Simulation summary

When CsRbScF5 in Pmmm is calculated with DFT-r2SCAN, the net moment is 0.00 μB/atom.
We ran r²SCAN+D4 on VOF₃ in Cmcm, No. 63 and found that its density is 3.56 g/cm³. In experiments on VOF3 (phase not stated), the density is 2.459 g/cm³ (293 K, pycnometry).
We ran DFT-r2SCAN on La₅AgTi₂O₇S₅ in Pnma, No. 62 and found that its energy of formation is -2.98 eV/atom.
When FeO in C2/m, No. 12 is calculated with r²SCAN+U, the net moment is 0.05 μB/atom.
We ran DFT-r2SCAN on LiAsF4 in C2 and found that its shear modulus is 5 GPa and its Young's modulus is 13 GPa.
We ran r²SCAN+rVV10 on NbI₂Br₂ in C2/m, No. 12 and found that its volume is 32.5 Å³/atom.
When CeMnC in P4₂/mmc, No. 131 is calculated with DFT-r2SCAN, the density is 6.63 g/cm³, the energy above competing phases is 17 meV/atom, the cohesive energy is 5.16 eV/atom and the states at Fermi level is 0.70 per eV per atom.
We ran r²SCAN+U on Ba₂CrF₆ in I4/mmm, No. 139 (remark: the magnetic order is undecided) and found that its largest atomic moment is 3.08 μB, its magnetisation is 0.33 T and its lead of parallel spins over the best other order is 0.0 meV per magnetic atom.
When Fe₂GeO₅ in I4₁/amd, No. 141 is calculated with r²SCAN+U, the largest atomic moment is 4.02 μB, the magnetisation is 0.00 T and the lead of parallel spins over the best other order is -59 meV per magnetic atom.
We ran r²SCAN+rVV10 on Ra₃In₂O₅Cl₂ in I4/mmm, No. 139 and found that its net moment is 0.00 μB/atom.
We ran r²SCAN+rVV10 on Th₂I₅BrCl₂ in P1, No. 1 and found that its energy of formation is -1.73 eV/atom.
When CaBi₂Cl₂ in P3̄m1, No. 164 is calculated with r²SCAN+rVV10, the energy of formation is -1.62 eV/atom.
We ran DFT-r2SCAN on Cu₃Co₃O₈ in P4̄m2, No. 115 and found that its volume is 9.6 Å³/atom.
When CeBr3 in P63/m is calculated with r²SCAN+U, the bulk modulus is 29 GPa.
When Li₆SrON₂ in R3m, No. 160 is calculated with DFT-HSE06, the theoretical least direct gap is 3.40 eV.
When Co₂GeSi₂ in P3m1, No. 156 is calculated with DFT-r2SCAN, the density is 6.72 g/cm³, the cohesive energy is 4.73 eV/atom and the states at Fermi level is 0.34 per eV per atom.
When Tl₂In₄O₇ in P3̄, No. 147 is calculated with r²SCAN+rVV10, the net moment is 0.00 μB/atom.
When Fe₄RuRh₃ in Cmmm, No. 65 is calculated with DFT-r2SCAN, the energy of formation is -0.18 eV/atom.
We ran DFT-r2SCAN on NaCuFe2O4 in Pc and found that its energy of formation is -1.47 eV/atom.
When KPbTaTcO₆ in F4̄3m, No. 216 is calculated with DFT-r2SCAN, the net moment is 0.00 μB/atom.
When Fe₂ReO₆ in P4₂/mnm, No. 136 is calculated with DFT-r2SCAN, the volume is 10.5 Å³/atom.
We ran DFT-r2SCAN on KBaCo4P4 in Cmmm and found that its density is 5.04 g/cm³, its energy above competing phases is -7 meV/atom, its cohesive energy is 4.26 eV/atom and its states at Fermi level is 0.43 per eV per atom.
When monoclinic GdNbO₄ is calculated with DFT-r2SCAN, the density is 6.85 g/cm³, the energy above competing phases is -113 meV/atom and the cohesive energy is 7.05 eV/atom.
When V3SeI7 in P3m1 is calculated with DFT-HSE06, the theoretical least direct gap is 1.17 eV.
When CsBa₂BiCl₂ in P3̄m1, No. 164 is calculated with HSEsol, the theoretical band gap is 1.44 eV.
When Na₃TiF₈ in Cmcm, No. 63 is calculated with DFT-r2SCAN, the theoretical band gap is 2.43 eV.
When Hf₆C in P3̄1m, No. 162 is calculated with DFT-r2SCAN, the volume is 20.2 Å³/atom.
We ran r²SCAN+U+rVV10 on Fe₂(OH)₂F₄·3H₂O in C2, No. 5 and found that its largest atomic moment is 4.04 μB, its magnetisation is 0.00 T and its lead of parallel spins over the best other order is -57 meV per magnetic atom.
We ran DFT-HSE06 on Li₂CaCO₄ in I4̄2m, No. 121 and found that its theoretical band gap is 7.36 eV.
When YAl₄C₄ in P3̄m1, No. 164 is calculated with DFT-r2SCAN, the density is 3.63 g/cm³, the energy above competing phases is 117 meV/atom, the cohesive energy is 5.70 eV/atom and the states at Fermi level is 0.42 per eV per atom.
When BaCrO₄ in I4₁/a, No. 88 is calculated with DFT-r2SCAN (remark: the crystal is unstable), the energy to give off O2 is 3.58 eV per molecule.
When CoSbTe in P2₁3, No. 198 is calculated with DFT-r2SCAN, the shear modulus is 79 GPa and the Young's modulus is 188 GPa.